First-principles data

Within HSE06 on r2SCAN geometries, an In atom (bonded to 4 O; to 5 O without the defect; 2.54 Å from the defect) at interstitial H (charge -1; as a hydroxyl; nearest metals Zn at 2.4 Å, Ga at 2.5 Å, In at 2.5 Å, In at 2.8 Å and Ga at 3.2 Å) in low-density a-InGaZnO4 (ρ = 5.53 g/cm³) (remark: such values missed their lab check, which had only other elements; a learned potential made the glass; metals trap two of the electrons, and in HSE06 such forms are almost never as stable as charge +1; includes a lasting rearrangement of the glass; the sign means little, as η is near 1) is found to have an indium-115 quadrupolar coupling C_Q of 270 MHz.